[PBE0-D3(BJ)//ωB97X-D3(BJ)] La + SH dissociation channel of the isolated La(SH) molecule (remark: not checked against measurements; an atom's spin-orbit lowering may be too small): bond dissociation energy at 0 K = 3.81 eV
[optB88-vdW//r²SCAN+rVV10] amorphous Si₃N₄ with surface densities of 4.3 NH₂ and 4.3 NH per nm², reaction N-H* + TiI4 → N-TiI3* + HI, in-plane cell area 1.16 nm² (remark: not checked against measurements; its edge-sharing tetrahedra may be unusually reactive; one patch of a glass that a learned potential made; other bonds change too; the adsorbed by-product has given its proton to another atom; the slab has a lower form): adsorbed-product state energy with respect to the isolated reactants = -1.50 eV, energy cost of desorbing the volatile by-product = 1.00 eV
[LAK on r²SCAN geometries] amorphous 10:1:1 indium-gallium-zinc oxide, O atom (bonded to 4 In; 2.98 Å from the defect) at an O vacancy (charge 0; the missing O was bonded to 3 In; nearest metals In at 1.7 Å, In at 2.1 Å, In at 2.1 Å, In at 3.1 Å and In at 3.6 Å) (remark: such values missed their lab check; a learned potential made the glass): ¹⁷O NMR quadrupolar coupling parameter C_Q = -1.38 MHz
[LAK on r²SCAN geometries] amorphous In-Ga-Zn oxide (In:Ga:Zn = 2:1:2), O atom (bonded to 2 In, 1 Ga and 1 Zn; 3.53 Å from the defect) at an O vacancy (charge 0; the missing O was bonded to 1 In, 1 Ga and 1 Zn; nearest metals Zn at 1.7 Å, In at 1.8 Å, Ga at 2.4 Å, Zn at 2.9 Å and In at 3.2 Å) (remark: such values missed their lab check; a learned potential made the glass): ¹⁷O NMR quadrupolar coupling parameter C_Q = -0.82 MHz
[PBE0-D3(BJ)//ωB97X-D3(BJ)] gas-phase dissociative ionization e⁻ + SiH3(CH2Ph) → SiH2(CH2Ph)⁺ (rearranged) + H + 2 e⁻ (remark: not checked against measurements): thermochemical threshold at 0 K = 10.08 eV
[r2SCAN meta-GGA] AlN, K substituting for Al, in the q = -2 charge state: on-site spring constant k_min of potassium in the most compliant direction = 11.5 eV/Å², intermediate principal value of the onsite force-constant tensor Φ_ii of the potassium atom = 11.5 eV/Å², K self-force constant along the stiffest principal axis = 12.1 eV/Å²
[DFT (PBEsol)] single copper adatom on titanium (0001) subjected to 1.5% in-plane biaxial compression (remark: the program warned about an electronic state): nearest-neighbour distance to Ti at the preferred adsorption site = 2.51 Å, height above the topmost atom of the clean surface at the most stable adsorption site = 1.79 Å, size of the adatom's Hirshfeld spin moment at its lowest-energy binding site = 0.02 μB
[HSE06-D3(BJ)//r²SCAN+rVV10 with a ωB97M-V cluster correction] otherwise hydrogen-covered germanium (001)-(2×1) surface, reaction SiH2I2(g) → SiH2I* + I* (dissociative adsorption) at the two atoms of one dimer (bare Ge and bare Ge), in-plane supercell area 2.56 nm² (remark: not checked against measurements): adsorption energy of the reactant before it reacts (negative values mean binding) = -0.84 eV, energy of the product relative to the separated reactants = -2.34 eV
[PBEsol ΔSCF on r²SCAN+rVV10 geometries] hydroxylated m-ZrO₂(1̄11) at a bridging OH coverage of 4.5 nm⁻², surface Zr atom (bonded to 8 O; 1.9 Å below the adsorbate-free surface's top heavy atom) beside intact adsorbed HCOOH, surface coverage 0.75 nm⁻² (remark: its lab check passed, but had no case like this; its calibration, in a metal, may not carry over; at best metastable, as a reacted form is lower; a bond of the surface opens; less sure for a transition metal in a compound): Zr 3d5/2 core-level binding energy (CLBE, from the surface's pre-adsorption vacuum level, aligned to one measured peak) = 185.98 eV
[LAK] Mg₃Co₂Ga₇ in C2/c, monoclinic, r²SCAN geometry, a < c < b setting: average Fermi velocity = 4.37 ×10⁵ m/s
[RPBE ΔSCF on r²SCAN+rVV10 geometries] clean NiSi(010) (Pnma setting, b the shortest axis), N atom (bonded to 2 Si and 2 Ni of the surface) of reacted NO (split into N (on Ni and Si) and O (on Si)), surface coverage 0.89 nm⁻² (remark: its lab check passed, but had no case like this; the thin slab distorts; the surface is metastable, as it has a lower form; other products may be lower): nitrogen 1s electron binding energy below the Fermi level after calibration against a single experimental peak = 396.63 eV
[DFT-LDA] a (001) superlattice of perovskite SrTiO3 and SrHfO3, 1 and 1 cation planes in turn, stress-free, space group Pc, pseudocubic axes a ≤ b, single domain at 0 K and fixed strain (remark: the same calculation in r2SCAN+rVV10 missed its lab check; the cell is polar, so this may be a frozen ferroelectric's response; its symmetry isn't settled; omits the quantum motion that keeps real SrTiO3 non-polar): min. principal dielectric constant (static) = 41.9, intermediate principal static relative permittivity = 59.9, lower bound on the highest principal static permittivity = 64
[detailed balance with unit sticking on r²SCAN+rVV10//rev-vdW-DF2] CH₄* on the Ni-terminated δ-Ni₂Si(100) surface (axes b < a < c) (remark: the same calculation in rev-vdW-DF2 missed its lab check on binding energies): log10 of the rate constant for desorption in s⁻¹ at 200 °C = 10.1, log10 of the rate constant for desorption in s⁻¹ at 300 °C = 10.6, log10 of the rate constant for desorption in s⁻¹ at 400 °C = 10.9
[r2SCAN meta-GGA] amorphous oxide of In and Ga in the atomic ratio 1:1, In atom (neighbours O at 2.10, 2.15, 2.16, 2.17 and 2.23 Å; nearest metal In at 3.23 Å; 5.01 Å from the defect) at interstitial H (charge 0; as a hydroxyl; nearest metals Ga at 2.4 Å, Ga at 2.6 Å, In at 2.7 Å, In at 2.8 Å and Ga at 2.8 Å) (remark: a learned potential made the glass; this form is never the stable one in HSE06): local s spin magnetization inside the PAW sphere = 0.002 electrons, p contribution to the atom's net spin in its projector augmented-wave (PAW) sphere = -0.001 electrons, d contribution to the atomic spin moment inside the PAW sphere = 0.001 electrons
[r²SCAN+rVV10] amorphous HfAl2O5, reaction Al-O + HF → Al-F + H-O of one molecule with one Al-O bond, at one 1.84 Å bond picked as typical, with the attacked Al bonded to 6 O, and the leaving O to 3 Al at angles of 98° and 105° to the bond, in the product (remark: a learned potential made the glass; other bonds change too; the molecule splits at another bond first; the attacked bond doesn't fully break): Bader charge on Al at the site of attack = 2.52 e, net Bader charge on the departing O = -1.50 e, atoms-in-molecules (AIM) net charge of the molecule's fluorine = -0.85 e, AIM charge on the hydrogen atom being transferred = 0.64 e
[binary-encounter-Bethe (BEB) theory on Hartree-Fock orbitals with an ωB97M-V threshold] gaseous VO(NH2)2, name: diamidooxovanadium (remark: not checked against measurements; its ionization threshold is unsure; Hartree-Fock's electronic state may differ from DFT's): Maxwellian electron-impact ionization rate coefficient at T_e = 2 eV = 2.6e-16 m³/s, Maxwellian electron-impact ionization rate coefficient at T_e = 3 eV = 1.9e-15 m³/s, Maxwellian electron-impact ionization rate coefficient at T_e = 5 eV = 1.2e-14 m³/s, Maxwellian electron-impact ionization rate coefficient at T_e = 10 eV = 6.2e-14 m³/s
[ωB97M-V//ωB97X-D3(BJ)] GaH₂Cl → GaH₂ + Cl (gas phase) (remark: not checked against measurements): bond dissociation energy at 0 K = 4.55 eV
[dielectric-dependent range-separated hybrid r²SCAN] nickel interstitial embedded in the layer of an unsupported 2H-MoS₂ monolayer (remark: a further charge may be stable): thermodynamically stable charge state with the Fermi level at mid-gap = 0.00 e, stable charge state, max. = 1 e, most negative thermodynamically stable charge = 0.00 e
[r²SCAN + SOC + Boltzmann transport with a constant mean free path] Chevrel-phase Mo₃Se₄, r2SCAN lattice parameters and atomic positions (remark: the same calculation in r2SCAN missed its lab check): apparent carrier density 1/(e·abs(⟨R_H⟩)) at 295 K = 0.294 ×10²² cm⁻³, Hall mobility per nm of mean free path at 295 K = 2.29 cm²/Vs
[rev-vdW-DF2] N-adsorbed RuSi(110) (CsCl-type, mixed Ru/Si termination), slab cell with a surface area of 0.97 nm² (remark: lies above a mixture of thinner and denser layers in rev-vdW-DF2): electron work function at a surface coverage of 4.1 nm⁻² = 5.36 eV, Bader net charge per adsorbed species (mean) at 4.1/nm² = -1.60 e
[PW6B95-D3(BJ)//ωB97X-D3(BJ)] gas-phase reaction between AlH(CH₃)₂ and OH yielding AlH(CH₂)(CH₃) and H₂O by abstraction: ΔH of reaction at 298 K = -77.6 kJ/mol
[r2SCAN meta-GGA] α-quartz SiO₂, O vacancy next to the O vacancy, energetically preferred configuration in each charge state (remark: the supercell may bias an open shell's anisotropy; not checked against measurements): formation energy shift per percent of tensile biaxial (001) strain, q = -1, at E_F = E_V = 57 meV/%, lowest slope of formation energy vs. tensile strain among defect orientations, uniaxial stress along [100], charge -1, Fermi level at the valence band maximum = 15 meV/%, max ∂E_form/∂ε for [100] uniaxial stress, tension positive, maximum taken over orientations, charge state q = -1, ε_F = VBM = 28 meV/%
[HSE06-D3(BJ)//r²SCAN+rVV10] β-ZrF4(-111), reaction Zr(acac)* + F* + Sn(acac)2(g) → Zr(acac)2* + SnF(acac)(g) at a top Zr atom (originally bonded to 6 F), 1.80 nm² cell (remark: not checked against measurements): ΔE_rxn for the ligand-uptake step = -0.27 eV
[DFT (PBEsol)] V-doped m-HfO₂ (space group P21/c), 12.5% V and 3.12% charge-compensating vacancies on the cation sites, fully relaxed Hf₂₇V₄O₆₄ supercell, one special quasi-random structure (remark: not checked against measurements): ΔE relative to the polar Pca2_1 phase = -63.6 meV per formula unit